- rhombohedral CuInS2 (R3m): GGA-PBEsol calculated E_g 0.00 eV; vs observed: CuInS2 (tetragonal, I-42d): band gap 1.5 eV (direct)
- monoclinic PtPd6Ag2 (C2/m), (100) surface plane, film 8.3 angstroms in thickness: PBEsol+DMFT calculated E_g 0.00 eV
- orthorhombic AgAsS (Pnma): HSE calculated E_g 0.60 eV
- orthorhombic NaSnBr3 (Cmc2_1), isolated sheet, 1 ML: HSE calculated E_g 3.08 eV
- cubic Sb5Se8 (F-43m), (001) surface plane, film 17.5 angstroms in thickness: HSE calculated E_g 0.00 eV
- rhombohedral Ti2Fe3Sb2 (R3m), (11-20) surface plane, film 6.3 angstroms in thickness: HSE calculated E_g 0.46 eV
- CoNi2Ga3 (P4/mmm), (110) surface, 8.0 Å film: HSE calculated E_g 0.00 eV
- hexagonal MoRu7 (P-6m2), (11-20) surface plane, film 4.1 angstroms in thickness: GGA-PBEsol calculated E_g 0.00 eV
- monoclinic Pb5HgTe6 (C2/m), (010) surface plane, film 13.5 angstroms in thickness: r²SCAN calculated E_g 1.08 eV
- monoclinic CaIn3Bi2 (C2/c), (110) surface plane, film 11.2 angstroms in thickness: HISS calculated E_g 0.00 eV
- monoclinic LaY2ScO6 (Cm), (010) surface plane, film 3.7 angstroms in thickness: GGA-PBEsol calculated E_g 3.10 eV
- CrSb3S8 (R-3m), sheet, 2 layers: rev-vdW-DF2 calculated E_g 0.00 eV
- Na5BrI4 (I4/mmm), (100) surface, 9.0 Å film: DFT-LDA calculated E_g 2.94 eV
- tetragonal TaRhCoZn (I-4m2), (100) surface plane, film 8.0 angstroms in thickness: HSE calculated E_g 0.00 eV
- hexagonal SrBi2O6 (P6_3/mcm): HSE calculated E_g 2.55 eV; vs observed: SrBi2O6 (P-31m): optical gap 2.0 eV (diffuse reflectance)
- tetragonal Fe2PdNi (I4/mmm), (100) surface plane, film 9.0 angstroms in thickness: HSEsol calculated E_g 0.00 eV